Computed values

DFT-r2SCAN predicts that tetragonal rubidium strontium antimonide RbSrSb [P4/nmm, tetragonal] has a density of 3.54 g/cm³, an energy above competing phases of 18 meV/atom and a cohesive energy of 2.66 eV/atom.

r2SCAN+rVV10 gives tetragonal intermetallic KMgBi [P4/nmm, tetragonal] a density of 4.57 g/cm³, an energy above competing phases of -153 meV/atom and a cohesive energy of 2.38 eV/atom.

DFT-r2SCAN predicts that hexagonal Co3Ge2Si [P-6, hexagonal] has a density of 7.42 g/cm³, an energy above competing phases of 69 meV/atom, a cohesive energy of 4.59 eV/atom and a states at Fermi level of 0.26 per eV per atom.

DFT-r2SCAN gives hexagonal intermetallic MoGaAl4 [P6322, hexagonal] a density of 5.00 g/cm³, a cohesive energy of 4.03 eV/atom and a states at Fermi level of 0.148 per eV per atom.

DFT-r2SCAN gives Pd5Zn2In2 [P-3m1] a density of 10.48 g/cm³, an energy above competing phases of 101 meV/atom, a cohesive energy of 3.63 eV/atom and a states at Fermi level of 0.38 per eV per atom.

DFT-r2SCAN predicts that TiVAl4B12 [P6/mmm] has a density of 3.73 g/cm³, an energy above competing phases of 21 meV/atom, a cohesive energy of 5.77 eV/atom and a states at Fermi level of 0.17 per eV per atom.

DFT-r2SCAN predicts that rhombohedral KCu3Re6Te3S8 [R3c, rhombohedral] has a density of 7.01 g/cm³ and a cohesive energy of 4.74 eV/atom.

DFT-r2SCAN gives trigonal Ga10ON8 [P3m1, trigonal] a density of 5.98 g/cm³, an energy above competing phases of 141 meV/atom, a cohesive energy of 4.26 eV/atom and a states at Fermi level of 0.11 per eV per atom.

r2SCAN+rVV10 predicts that orthorhombic intermetallic Ga3Bi [Pbcm, orthorhombic] has a density of 7.56 g/cm³, an energy above competing phases of 12 meV/atom, a cohesive energy of 2.90 eV/atom and a states at Fermi level of 0.12 per eV per atom.

DFT-r2SCAN predicts that monoclinic silver gold iodide AgAu4I5 [C2, monoclinic] has a density of 7.07 g/cm³, an energy above competing phases of 42 meV/atom and a cohesive energy of 2.38 eV/atom.

DFT-PBEsol predicts that Sc2ZrBC3 [P4/mmm] has a density of 4.55 g/cm³, an energy above competing phases of 24 meV/atom and a states at Fermi level of 0.28 per eV per atom.

r2SCAN+rVV10 predicts that tetragonal LiGaGeSe4 [I-4, tetragonal] has a density of 4.59 g/cm³ and a cohesive energy of 3.48 eV/atom.

DFT-r2SCAN predicts that monoclinic barium calcium nitride BaCaN4 [C2/m, monoclinic] has a density of 4.13 g/cm³, an energy above competing phases of 32 meV/atom, a cohesive energy of 4.51 eV/atom and a states at Fermi level of 0.06 per eV per atom.

r2SCAN+rVV10 gives Ca3Bi2Te6 [P2/m] a density of 5.70 g/cm³ and an energy above competing phases of 13 meV/atom.

DFT-r2SCAN gives cubic Na3B7O12 [F-43c, cubic] a density of 2.21 g/cm³ and a cohesive energy of 6.17 eV/atom. Experiment gives (Na2O)0.30(B2O3)0.70 (alloy, amorphous) a density of 2.34 g/cm³ (annealed glass, batch composition, Archimedes in kerosene).

r2SCAN+rVV10 gives hexagonal MgSb2Se2S2 [P63mc, hexagonal] a density of 4.85 g/cm³, an energy above competing phases of 54 meV/atom and a cohesive energy of 3.35 eV/atom.

DFT-r2SCAN predicts that monoclinic calcium nickel oxide Ca4NiO5 [C2/m, monoclinic] has a density of 3.90 g/cm³, an energy above competing phases of 62 meV/atom and a cohesive energy of 5.47 eV/atom.

DFT-r2SCAN predicts that tetragonal intermetallic Ag4Zn [I4/m, tetragonal] has a density of 9.91 g/cm³, an energy above competing phases of 16 meV/atom, a cohesive energy of 2.60 eV/atom and a states at Fermi level of 0.26 per eV per atom.

DFT-r2SCAN gives rhombohedral osmium platinum silicide Os15PtSi16 [R3, rhombohedral] a density of 13.41 g/cm³, an energy above competing phases of 45 meV/atom, a cohesive energy of 6.67 eV/atom and a states at Fermi level of 0.14 per eV per atom.

DFT-PBEsol predicts that cubic intermetallic ReBe3 [Pm-3m, cubic] has a density of 9.31 g/cm³, an energy above competing phases of 144 meV/atom and a states at Fermi level of 0.38 per eV per atom.

r2SCAN+rVV10 predicts that orthorhombic cadmium phosphide CdP2 [Pna21, orthorhombic] has a density of 4.19 g/cm³, an energy above competing phases of -29 meV/atom and a cohesive energy of 2.99 eV/atom. When it is measured, the density is 4.19 g/cm³ (α, single crystal, directly measured density).

DFT-r2SCAN predicts that ScV5C6 [C2/m] has a density of 5.49 g/cm³, an energy above competing phases of 87 meV/atom, a cohesive energy of 6.62 eV/atom and a states at Fermi level of 0.44 per eV per atom.

optB86b-vdW gives 2Ha-TaSe2 a density of 8.43 g/cm³, an energy above competing phases of 5 meV/atom and a states at Fermi level of 0.93 per eV per atom. When TaSe2 (P63/mmc) is measured, the density is 8.669 g/cm³ (2H).

DFT-r2SCAN predicts that orthorhombic ZnTa2O6 has a density of 8.53 g/cm³, an energy above competing phases of -17 meV/atom and a cohesive energy of 6.62 eV/atom.

DFT-r2SCAN gives trigonal intermetallic CoPt2 [P-3m1, trigonal] a density of 17.56 g/cm³, an energy above competing phases of 41 meV/atom, a cohesive energy of 5.48 eV/atom and a states at Fermi level of 0.84 per eV per atom.

DFT-r2SCAN predicts that tetragonal AlSiC2 [P-4m2, tetragonal] has a density of 2.92 g/cm³, an energy above competing phases of 334 meV/atom, a cohesive energy of 5.78 eV/atom and a states at Fermi level of 0.26 per eV per atom.

DFT-r2SCAN predicts that tetragonal calcium ruthenium silicide Ca4RuSi [P4/nmm, tetragonal] has a density of 2.52 g/cm³ and a cohesive energy of 3.56 eV/atom.

optB86b-vdW predicts that tetragonal YGeTe4 [P4/nmm, tetragonal] has a density of 6.38 g/cm³, an energy above competing phases of 16 meV/atom and a states at Fermi level of 0.19 per eV per atom.

DFT-r2SCAN predicts that orthorhombic Ge3N4 [Pmn21, orthorhombic] has a density of 5.28 g/cm³, an energy above competing phases of 91 meV/atom and a cohesive energy of 4.47 eV/atom. As measured, Ge3N4 (rhombohedral, R-3) has a density of 5.25 g/cm³ (pycnometry).

r2SCAN+U gives monoclinic lanthanum lutetium titanium oxide LaLuTi2O7 [P21, monoclinic] a density of 6.53 g/cm³ and an energy above competing phases of 40 meV/atom.

DFT-PBEsol predicts that trigonal intermetallic Li2DyRhPt2 [P-3m1, trigonal] has a density of 12.26 g/cm³ and a states at Fermi level of 0.19 per eV per atom.

DFT-r2SCAN gives hexagonal strontium aluminum arsenide SrAl2As2 [P63/mmc, hexagonal] a density of 3.91 g/cm³, an energy above competing phases of 48 meV/atom and a cohesive energy of 3.76 eV/atom.